Computed values

compound	symmetry	case	theory	remark	result
ZnGePAs	R3m	(11$\bar{2}$0) face, 3.9 Å film	DFT-PBEsol	-	EA 4.4 eV
ordered Hg$_{0.5}$Zn$_{0.5}$S	P3m1	(11$\bar{2}$0) face, 5.9 Å film	DFT-PBE	-	EA 4.1 eV
HgNi$_{2}$Si	P4/mmm	(110) face, 4.0 Å film	DFT-PBE	-	mean nearest-neighbour distance 2.469 Å; geometric slab thickness excluding atomic radii 2.382 Å; minimum interatomic distance 2.325 Å
Al$_{2}$RuB$_{6}$	R$\bar{3}$m	neutral boron vacancy ($\mathrm{V_{B}}$), 36-atom cell, from the pure elements	MACE-MPA-0 (machine-learned potential)	-	ΔE$_{f}$ -0.5 eV
Ni$_{3}$Te$_{4}$	C2/m	-	DFT (LDA)	-	density of states N(E) averaged over approximately E$_{F}$ ± 0.4 eV 0.590 states/eV per atom
CuNiCo	I4mm	(110) face, 5.3 Å film	PET-OMat-S (machine-learned potential)	-	surface energy γ 2.2 J m-2
VAlC$_{2}$	R3m	(11$\bar{2}$0) face, 9.8 Å film	DFT-PBEsol	-	EA 3.9 eV
WTaS$_{4}$	Cm	-	vdW-DF-cx	doubtful: it includes the strain energy of another functional's geometry	formation energy per atom -1.1 eV/atom
Mo$_{2}$Cu$_{2}$NaKN$_{4}$	P$\bar{4}$2m	-	PBE+D2	doubtful: it includes the strain energy of another functional's geometry	KCuMoN$_{2}$–NaCuMoN$_{2}$ mixing energy (P$\bar{4}$m2 endmembers as reference) 23.78 meV/atom
Co$_{3}$La$_{2}$	Cmce	(110) face, 8.5 Å film	DFT-PBEsol	-	surface energy γ 1.4 J m-2
SnHfS$_{2}$Se$_{2}$	P2/m	-	r²SCAN+rVV10	doubtful	density of states N(E) averaged over approximately E$_{F}$ ± 0.2 eV 0.081 states/eV per atom
InGa2As3	I-4m2	Ti substituting for In, 1 in 5	PW91	-	net spin magnetic moment per cell 0.926 Bohr magnetons; max. atomic spin moment m$_{s}$ 0.615 Bohr magnetons